Simulation summary

crystal  symmetry  functional  γ_surf [J m-2]
Nb12Ta6Bi4O13(001)  P4/mmm, #123  DFT-PBEsol  0.46